Simulation summary

IrCoSi2 in P21, monoclinic / GGA-PBEsol (remark: doubtful: it includes the strain energy of another functional's geometry) / formation energy -0.64 eV per atom
Al2PAs in Cm, monoclinic, (010) surface, 11.9 Å slab / PBE0@PBE / E_vac − E_CBM 3.85 eV
SnO2 in P3221, (0001) surface, 10.4 Å film / MACE-MPA-0 (machine-learned potential) / surface energy σ 0.35 J m-2
Al, (11-20) film, about 10 Å thick / RPBE / DOS near E_F (about ±0.2 eV) 0.499 states/eV per atom
SnGeSi4 in Imm2, orthorhombic, (010) surface, slab thickness 4.0 Å, H-passivated / PW91 / ionization potential (IP) 4.84 eV
Nb2CAs MAX phase in P63/mmc, hexagonal, P dopant on an As site (PAs), 1 of 8 replaced / r²SCAN / DOS near E_F (about ±0.4 eV) 0.337 states/eV per atom
Sb2SeSTe in P2/m, monoclinic, nanosheet, 2L / PBE+D3(BJ) / ionization potential (IP) 5.33 eV
BaSrHgAs2 in P3m1, (11-20) surface, 6.9 Å film / GGA-PBEsol / E_vac − E_CBM 2.99 eV
B-Ta2O5, (001) surface, 8.0 Å slab / optB86b-vdW (remark: doubtful: it includes the strain energy of another functional's geometry) / surface energy σ 1.83 J m-2
YSc2InN4 in P4mm, neutral In vacancy, 32-atom cell, from the pure elements / GGA-PBE / ΔE_f 3.80 eV
ZnO in F-43m, cubic, Y dopant on a Zn site (YZn), 1 of 16 replaced / MACE-MPA-0+D3(BJ) (machine-learned potential) / substitution energy -3.54 eV
ScInN2 in I41/amd, tetragonal, (001) surface, 6.8 Å slab / WC (remark: doubtful: it includes the strain energy of another functional's geometry) / surface energy σ 1.09 J m-2
W3MoO12 in P4, tetragonal, neutral W vacancy (VW) (site 2 of 3), 32-atom simulation cell / GGA-PBEsol (remark: doubtful) / M_tot per cell 2 μ_B
Pb9Cd3SeS5Te6 in Cm, monoclinic / r²SCAN / formation energy -0.55 eV per atom
CaBi2 in Cmcm, orthorhombic, (001) surface, 6.8 Å slab / GGA-PBEsol / average nearest-neighbor distance ⟨d_NN⟩ 3.242 angstrom / geometric slab thickness excluding atomic radii 4.761 angstrom / minimum interatomic distance 3.096 angstrom
LiMgVO4 in Cmcm, Cd substituting for Li, 1 in 4 / GGA-PBEsol / a-axis length 5.615 angstrom / lattice constant b 8.716 angstrom / lattice parameter c 6.344 angstrom / average distance from the dopant site to its 4 nearest neighbors 2.197 angstrom / volumetric strain based on volume per atom 3.663 %